Calculated properties

With r²SCAN, we obtain for the RuAl(110)/O/RuAl(110) sandwich (CsCl-type RuAl, 14.3 O atoms per nm²) (layers listed bottom to top, close-packed directions aligned) (remark: this method missed its lab check; an idealized interface; the parted faces rebuild; it has moments that may be an artifact; a lower structure may exist) a work of separation at the weakest cut of 1.73 J m-2.
With r2SCAN+rVV10, we obtain for a vacuum-separated HfO2 (101) slab containing 3 cation planes and constructed from the nonpolar orthorhombic structure (space group Pbcn) (hkl relative to a 4.9 Å × 5.7 Å × 5.2 Å cell, unpassivated) (remark: not checked against measurements; the film left that phase as it relaxed, and what it became depends on the search) a vertical distance from cation layer 1 to cation layer 2, counted from the surface and averaged over the upper and lower faces of 1.666 Å.
With r2SCAN on HSE06 geometries, we obtain for a vacancy of Ti in rutile TiO2 (space group P42/mnm) (charge -1, spin 1/2, about C1 symmetry, nucleus: O with 1 O at 1.30 Å and 1 Ti at 2.24 Å, part of the defect and with the most spin) (remark: this charge is never the stable one; the state is in doubt; in a test radical the isotropic part was over 25% off the all-electron value) an isotropic hyperfine interaction with the oxygen-17 nucleus of -75.5 MHz and a ¹⁷O dipolar hyperfine coupling T (A∥ = a_iso + 2T) of -92.9 MHz.
Calculations on anatase TiO2 with 4 F for O and 1 Ti vacancy in 8 formula units (lowest arrangement found, stress-free, space group P2, the ideal anatase cell's axes a ≤ b) with LDA (remark: the same calculation in r2SCAN+rVV10 missed its lab check) yield an ω_soft (E ∥ a) of 81 cm-1, a soft-mode frequency along the b axis of 81 cm-1, a soft-mode frequency along the c axis of 368 cm-1, a soft-mode fraction of the ionic dielectric constant along a of 0.09, a soft-mode fraction of the ionic dielectric constant along b of 0.09 and a soft-mode fraction of the ionic dielectric constant along c of 0.38.